Computed values

Zr3B4 (space group Immm), neutral H interstitial, 35-atom cell | DFT-r2SCAN | average DOS within approximately ±0.4 eV of the Fermi level 0.360 states/eV per atom
trigonal Al$_3$Pt$_2$ (space group P$\bar{3}$m1), iridium substituting for aluminum (11-fold site), 1-in-27 replacement | DFT-HSE06 | average DOS within approximately ±0.4 eV of the Fermi level 0.206 states/eV per atom
rhombohedral Pt$_2$IrBa$_6$ (space group R$\bar{3}$), lanthanum substituting for barium, 1-in-24 replacement | DFT-r2SCAN | average DOS within approximately ±0.4 eV of the Fermi level 0.643 states/eV per atom
LaCoC2 (space group Amm2), Ni substituting for Co, 1 in 8 | MGGAC | average DOS within approximately ±0.4 eV of the Fermi level 0.339 states/eV per atom